First-principles data

* amorphous InGaZnO4 surface at a coverage of 6.9 OH per nm², surface Ga atom (bonded to 3 O, and to N of the adsorbate; 1.0 Å below the adsorbate-free surface's top heavy atom) beside reacted Ta(NMe2)5 (turned into C10H31N5Ta (with H from the slab, on Ga and O)), θ = 0.86 nm⁻²: r2SCAN ΔSCF on r2SCAN+rVV10 geometries (remark: its lab check passed, but had no case like this; one small patch, and a learned potential made the glass; the surface is metastable, as it has a lower form; other products may be lower) core-level Ga 2p3/2 binding-energy shift (relative to the substrate's own line) 0.32 eV, initial-state part of the Ga 2p3/2 shift (relative to the substrate's own line) 0.20 eV, final-state (screening) part of the Ga 2p3/2 shift (relative to the substrate's own line) 0.12 eV